Calculated properties

Ga7AlO12 (No. 2), (010) surface, O-terminated, with Ga, O, Ga, 2 O, Ga, O, Ga, O, O and Al beneath, from the bulk band edges; HSE06; ionization potential: 8.6 eV
Pb4ZrTi3O12 (No. 107), (310) surface, terminated by a half layer of O, with Pb beneath, from the bulk band edges; HSE06; ionization potential: 5.9 eV